When Cs3Rb3Au2Ge8 (Pmm2) is calculated with MACE-MPA-0 (machine-learned potential), the Hill shear modulus is 8.55 GPa, the isotropic Young's modulus in the Voigt–Reuss–Hill (VRH) scheme is 22.08 GPa, the highest zone-center phonon frequency of the computed cell is 232.7 cm-1, the ΔE_mix vs. Pmmn Rb3AuGe4 and Pmmn Cs3AuGe4 is 5.457 meV atom⁻¹, the ν_VRH is 0.291 and the polycrystalline longitudinal sound velocity is 2.491 km/s. When monoclinic Zn4Cd2S3Se3 (Cm) is calculated with Stillinger-Weber (force field), the Hill shear modulus is 35.13 GPa, the isotropic Young's modulus in the Voigt–Reuss–Hill (VRH) scheme is 90.88 GPa, the highest zone-center phonon frequency of the computed cell is 441.1 cm-1, the ν_VRH is 0.293, the polycrystalline longitudinal sound velocity is 4.925 km/s and the transverse sound velocity vt of the polycrystalline aggregate is 2.663 km/s. We ran PET-OMAD-S (machine-learned potential) on rock-salt silver bromide and found that its Hill shear modulus is 9.37 GPa, its isotropic Young's modulus in the Voigt–Reuss–Hill (VRH) scheme is 26.48 GPa, its elastic constant C11 is 74.31 GPa, its elastic constant C12 is 38.92 GPa, its elastic constant C44 is 5.94 GPa and its ν_VRH is 0.413. When it is measured, the shear modulus is 9 GPa (rocksalt), the Young's modulus is 25.3 GPa, the C11 is 56.2 GPa (rock salt, single crystal), the C12 is 32.8 GPa (cubic, single crystal, 298 K), the C44 is 7.2 GPa (rock-salt, single crystal, 300 K) and the Poisson's ratio is 0.398 (rock salt, 298 K, Hill average of single-crystal constants, ultrasonic pulse). We ran PET-OMAD-S (machine-learned potential) on cubic GaAl3As4 (P-43m) and found that its Hill shear modulus is 36.61 GPa, its isotropic Young's modulus in the Voigt–Reuss–Hill (VRH) scheme is 92.76 GPa, its elastic constant C11 is 98.68 GPa, its elastic constant C12 is 50.10 GPa and its elastic constant C44 is 48.21 GPa.